DFT results

crystal	symmetry	system	theory	remark	defect formation enthalpy ΔH<sub>f</sub> [eV]
Y<sub>2</sub>Pd<sub>4</sub>CuGa<sub>3</sub>	#115	neutral Cu antisite on the Ga site (5-fold site), 40-atom cell, μ<sub>i</sub> = μ<sub>i</sub>(pure element)	rev-vdW-DF2	doubtful: it includes the strain energy of another functional's geometry	1.1
ordered In<sub>0.25</sub>Ga<sub>0.5</sub>Al<sub>0.25</sub>P	#38	neutral P antisite on the Ga site (site 1 of 2), 32-atom cell, μ<sub>i</sub> = μ<sub>i</sub>(pure element)	WC	doubtful: it includes the strain energy of another functional's geometry	2.4
AgZnGaSe3	Cm	neutral Se-on-Ag antisite, 36-atom cell, from the pure elements	SevenNet-l3i5 (machine-learned potential)	-	1.1
PtSbAs	#198	neutral As antisite on the Pt site, 48-atom cell, μ<sub>i</sub> = μ<sub>i</sub>(pure element)	optB88-vdW	doubtful: it includes the strain energy of another functional's geometry	2.7
MnZn<sub>2</sub>O<sub>3</sub>	#9	neutral Mn vacancy defect, 36-atom cell, μ<sub>i</sub> = μ<sub>i</sub>(pure element)	r2SCAN	-	4.2
Ir<sub>2</sub>CoGa<sub>4</sub>	#166	neutral Ir antisite on the Co site, 28-atom cell, μ<sub>i</sub> = μ<sub>i</sub>(pure element)	PET-OMat-S (machine-learned potential)	-	-0.1
NaSrLaBr<sub>6</sub>	#143	neutral La self-interstitial, 27-atom cell, μ<sub>i</sub> = μ<sub>i</sub>(pure element)	LDA	doubtful: it includes the strain energy of another functional's geometry	1.6
Ge11Si	P1	neutral Ge vacancy (site 2 of 6), 36-atom cell, Ge-rich	PBEsol	doubtful	2.4
La<sub>2</sub>CoPdC	#123	neutral La vacancy defect, 30-atom cell, μ<sub>i</sub> = μ<sub>i</sub>(pure element)	LDA	doubtful: it includes the strain energy of another functional's geometry	3.3
NaO2Br	P21/c	neutral Br vacancy, 32-atom cell, from the pure elements	PBEsol	-	0.7
Sb8Te3	C2/m	neutral N interstitial, 33-atom cell, Sb-rich	TM	doubtful: it includes the strain energy of another functional's geometry	2.1
Nb<sub>2</sub>Ru<sub>2</sub>Au	#127	neutral Nb antisite on the Au site, 30-atom cell, μ<sub>i</sub> = μ<sub>i</sub>(pure element)	r2SCAN+SOC	doubtful: it includes the strain energy of another functional's geometry	0.5
HfSnS<sub>3</sub>Te	#8	neutral Sn antisite on the S site (site 2 of 6), 24-atom cell, μ<sub>i</sub> = μ<sub>i</sub>(pure element)	HSE06+D3(BJ)	doubtful: it includes the strain energy of another functional's geometry	1.5
ordered Cd<sub>0.4</sub>Hg<sub>0.6</sub>S<sub>0.2</sub>Te<sub>0.8</sub>	#8	neutral Cd antisite on the Hg site (site 2 of 3), 30-atom cell, μ<sub>i</sub> = μ<sub>i</sub>(pure element)	PET-MAD-S 1.6 (machine-learned potential)	-	-0.7
InGa5P3As3	P3m1	neutral Li interstitial, 36-atom cell, from the pure elements	LDA	doubtful: it includes the strain energy of another functional's geometry	0.1
RuCu<sub>8</sub>Al<sub>3</sub>	#156	neutral Al antisite on the Cu site (site 2 of 8), 36-atom cell, μ<sub>i</sub> = μ<sub>i</sub>(pure element)	r2SCAN+SOC	doubtful: it includes the strain energy of another functional's geometry	-0.5
Hf<sub>2</sub>ZrN<sub>4</sub>	#63	neutral N vacancy defect (next to 3 Hf and 2 Zr), 42-atom cell, μ<sub>i</sub> = μ<sub>i</sub>(pure element)	HSE06	doubtful: it includes the strain energy of another functional's geometry	3.0
V3W	Fm-3m	neutral V vacancy (next to 4 V and 4 W), 32-atom cell, W-rich	HSE06	doubtful: it includes the strain energy of another functional's geometry	3.1
PtPb3Bi	P42/mnm	neutral Pb vacancy (4-fold site), 40-atom cell, from the pure elements	LDA	doubtful: it includes the strain energy of another functional's geometry	1.7
BeTi	#221	neutral Ti antisite on the Be site, 64-atom supercell, Be-rich conditions	PET-OMat-S+D3(BJ) (machine-learned potential)	-	1.8
Ti2PtAl3	Imma	neutral Ti vacancy (next to 10 Al and 2 Ti), 24-atom cell, from the pure elements	PBEsol	-	2.5
Fe<sub>3</sub>CoP<sub>4</sub>	#6	neutral Fe antisite on the P site (site 1 of 4), 32-atom cell, μ<sub>i</sub> = μ<sub>i</sub>(pure element)	r2SCAN	doubtful: it includes the strain energy of another functional's geometry	2.4
Y<sub>2</sub>Pd<sub>6</sub>P<sub>3</sub>	#157	neutral Y antisite on the Pd site (3-fold site), 33-atom cell, μ<sub>i</sub> = μ<sub>i</sub>(pure element)	LDA	doubtful: it includes the strain energy of another functional's geometry	-0.3
LaGaSe2	Pmn21	neutral H interstitial, 32-atom cell, from the pure elements	r2SCAN+D3(BJ)	-	1.0
TlBi<sub>2</sub>Cl<sub>7</sub>	#2	neutral Cl vacancy defect (site 2 of 7), 40-atom cell, μ<sub>i</sub> = μ<sub>i</sub>(pure element)	HSE06	doubtful: it includes the strain energy of another functional's geometry	2.5
Ca<sub>2</sub>BiTaO<sub>6</sub>	#148	neutral Ca vacancy defect, 30-atom cell, μ<sub>i</sub> = μ<sub>i</sub>(pure element)	GAM	doubtful: it includes the strain energy of another functional's geometry	5.9
Ga<sub>5</sub>N<sub>2</sub>As<sub>3</sub>	#5	neutral Ga self-interstitial, 30-atom cell, μ<sub>i</sub> = μ<sub>i</sub>(pure element)	HSE06	doubtful: it includes the strain energy of another functional's geometry	3.6
Ra<sub>2</sub>ZnTeO<sub>6</sub>	#225	neutral Li interstitial, 30-atom cell, μ<sub>i</sub> = μ<sub>i</sub>(pure element)	r2SCAN	-	0.4
Pt2SnSb3	Pm	neutral Sb vacancy (site 3 of 3), 24-atom cell, from the pure elements	PBEsol	-	3.0
Cd<sub>6</sub>Se<sub>5</sub>Te	#25	neutral Te self-interstitial, 24-atom cell, μ<sub>i</sub> = μ<sub>i</sub>(pure element)	PBEsol	-	1.9
Sc<sub>4</sub>Cu<sub>2</sub>ZnAl	#166	neutral Cu vacancy defect, 32-atom cell, μ<sub>i</sub> = μ<sub>i</sub>(pure element)	r2SCAN	-	1.4
Zr<sub>6</sub>PtPd	#200	neutral Zr antisite on the Pd site, 32-atom cell, μ<sub>i</sub> = μ<sub>i</sub>(pure element)	r2SCAN	-	2.0